LAK on r2SCAN geometries gives an O atom (bonded to 4 Zn; 2.95 Å from the defect) at an O vacancy holding one H (charge +1; as H on metal; the missing O was bonded to 1 In and 3 Zn; nearest metals Zn at 1.9 Å, Zn at 2.0 Å, In at 2.3 Å, Zn at 2.4 Å and Zn at 3.1 Å) in amorphous In-Zn oxide (In:Zn = 1:3) (remark: such values missed their lab check; a learned potential made the glass) a ¹⁷O quadrupole coupling constant (C_Q) of -1.75 MHz.

rev-vdW-DF2 gives the reaction Ir(acac)* + O* → Ir* + CH3C(O)2CHC(CH3)O* on Ir(111) (acac: acetylacetonate) (remark: the saddle is only one stage's, and another may be higher; DFT didn't follow the whole path) a transition-state Ir–O bond length for the bond being broken of 2.12 Å, a C-O separation at the saddle point for the nascent bond of 2.46 Å, a ν_imag of the transition state (magnitude, slab frozen) of 126 cm^-1, a q_ads(TS), net Bader charge of -0.53 e and a zero-point energy contribution to the forward activation barrier of -0.01 eV.

LAK on r2SCAN geometries gives a Ga atom (with a share of the trapped electrons; neighbours O at 1.90, 1.90 and 1.92 Å; nearest metal Ga at 2.56 Å; 1.35 Å from the defect) at an O vacancy (charge 0; the missing O was bonded to 4 Ga; nearest metals Ga at 1.3 Å, Ga at 1.6 Å, Ga at 2.3 Å, Ga at 2.3 Å and Ga at 3.4 Å) in amorphous oxide of In and Ga in the atomic ratio 1:5 (remark: such values missed their lab check; a learned potential made the glass; the sign means little, as η is near 1) a quadrupole interaction constant C_Q of the ⁷¹Ga nucleus of -21.4 MHz and a η (EFG) of 0.95.

HSE06 on r2SCAN geometries predicts that an O atom (bonded to 3 In and 1 Zn; 3.33 Å from the defect) at interstitial H (charge -1; as H on metal; nearest metals In at 1.8 Å, In at 2.0 Å, In at 3.3 Å, Zn at 3.4 Å and Ga at 3.4 Å) in reduced-density amorphous InGaZnO4 (ρ = 5.53 g cm⁻³) (remark: such values missed their lab check; a learned potential made the glass; usually not the lowest form at this charge) has a ¹⁷O quadrupole coupling constant (C_Q) of 3.83 MHz.

RPBE//r2SCAN+rVV10 predicts that the reaction Al* + F* + SiH4(g) → AlH* + SiH3F(g) at a top Al atom (originally bonded to 4 F and 2 O) on amorphous AlOF (a-AlOF) (in a rebuilt form of the surface, 1.39 nm² cell) (remark: not checked against measurements; one site of one small amorphous model) has a reaction energy of the ligand uptake step of 0.74 eV.

transition-state theory with Eckart tunneling on r2SCAN-D4//ωB97X-D3(BJ) predicts that the gas-phase oxidative addition Ru(C2H5)Cp(CO) + HCl → RuH(C2H5)CpCl(CO) (remark: the same calculation in ωB97M-V missed its lab check on rates; may be far slower at low pressure) has a log10 of the high-pressure-limit rate constant (cm³ molecule⁻¹ s⁻¹) at 100 °C of -16.4, a log10 of the high-pressure-limit rate constant (cm³ molecule⁻¹ s⁻¹) at 200 °C of -15.5, a log10 of the high-pressure-limit rate constant (cm³ molecule⁻¹ s⁻¹) at 300 °C of -14.9 and a log10 of the high-pressure-limit rate constant (cm³ molecule⁻¹ s⁻¹) at 400 °C of -14.5.

scalar-relativistic PBE0 predicts that an isolated Zn⁰–Kr⁰ atom pair (lowest electronic state found, classical scattering by the repulsive part of the potential, by centre-of-mass energy) (remark: not checked against measurements) has a diffusion cross section at 100 eV of 3.97 Å², a diffusion cross section at 300 eV of 2.43 Å², a diffusion cross section at 1000 eV of 1.37 Å² and a diffusion cross section at 3000 eV of 0.707 Å².

ωB97M-V/SMD//B3LYP-D4 gives the first intermediate in the aqueous oxidation of the Ge-Si bond of Ge(GeH3)(SiH3)(OH)-SiH3 (a cluster model of SiGe) by H2O2 (3 further explicit waters, etchant at 1 mol/L, multistep oxidation; at this point: with the bond whole) a Wiberg bond index of the Ge–Si bond to the leaving group of 0.33, an IAO partial charge of the central Ge of 0.08 e and a net atomic charge of the leaving Si from IAO population analysis of 0.87 e.